DFT results

## WTiO<sub>4</sub> (110) surface in I4<sub>1</sub>md, film 9.5 angstroms in thickness
PET-OMAD-S (machine-learned potential) results
surface energy: 1.07 J/m²

## Sr<sub>4</sub>O<sub>3</sub> in P-43m
DFT-PBEsol results
volume: 25.9 Å³ per atom

## PdSe<sub>2</sub> in Pa-3, magnesium incorporated on the palladium sublattice, site fraction 1/8
DFT-PBEsol results
density of states within about 0.4 eV of the Fermi level: 0.556 states/eV per atom

## La<sub>2</sub>Cu<sub>3</sub>Ga<sub>6</sub> in P31m, neutral gallium vacancy defect (3-fold site), periodic cell with 33 atoms
DFT-PBEsol results
density of states within about 0.4 eV of the Fermi level: 0.532 states/eV per atom

## ordered Hf<sub>2.5</sub>Ti<sub>0.5</sub>CN<sub>2</sub> in P-3m1
optB88-vdW results
density of states within about 0.4 eV of the Fermi level: 0.263 states/eV per atom

## FeNi2S4 in I41/amd, neutral Fe-on-S antisite, 28-atom cell
DFT-r2SCAN results
remark: doubtful
density of states within about 0.4 eV of the Fermi level: 0.387 states/eV per atom
spin polarisation near the Fermi level: -45.00 %
net spin moment of the cell: 9.889 μB
largest spin moment on one atom: 3.328 μB

## SrY<sub>3</sub>Zn<sub>4</sub> in P4/mmm, lanthanum incorporated on the strontium sublattice, site fraction 1/4
DFT-HSE06 results
substitution energy: -0.55 eV

## CuCo<sub>2</sub>As<sub>2</sub>O<sub>8</sub> (001) surface in P-1, film 12.4 angstroms in thickness
DFT-HSE06 results
calculated band gap: 2.80 eV

## ordered Mg<sub>0.5</sub>Cd<sub>0.5</sub>S<sub>0.5</sub>Se<sub>0.5</sub> in Pmc2<sub>1</sub>, arsenic incorporated on the selenium sublattice, site fraction 1/8
DFT-PBEsol results
net spin moment of the cell: 1 μB
largest spin moment on one atom: 0.382 μB

## CrPt<sub>4</sub> in I4/m
DFT-r2SCAN results
bulk modulus: 233 GPa

## K<sub>2</sub>VCl<sub>3</sub>F in Immm, selenium incorporated on the chlorine sublattice (next to 1 V), site fraction 1/15
HSE12 results
remark: not the ground state
calculated widest gap near the Fermi level: 2.659 eV
calculated gap between filled and empty levels: 2.659 eV
net spin moment of the cell: 14 μB
largest spin moment on one atom: 2.405 μB

## RbCrCl<sub>3</sub> (110) surface in C2/c, film 12.0 angstroms in thickness
r2SCAN+rVV10 results
remark: not the ground state
largest spin moment on one atom: 3.578 μB

## NbRu<sub>3</sub>, (0001)-oriented slab, ca. 9 Å thick, outermost ruthenium exchanged for platinum
DFT-HSE06 results
calculated band gap: 0.00 eV

## Rb<sub>2</sub>CrF<sub>5</sub> in P4/mmm, neutral chromium vacancy defect, 32-atom simulation cell, with respect to the elemental phases
DFT-PBEsol results
formation energy: 7.68 eV

## Pt3Au2, (0001) film, about 12 Å thick ({111} on the underlying cubic axes), with Cu for the outermost Pt
DFT-r2SCAN results
density of states within about 0.2 eV of the Fermi level: 0.353 states/eV per atom

## RhPt<sub>2</sub>Cu<sub>8</sub> in C2/m, neutral copper vacancy defect (site 1 of 4), periodic cell with 33 atoms
DFT-r2SCAN results
mean outward shift of the defect site's first shell of neighbours: -0.023 Å
largest shift of a host atom: 0.063 Å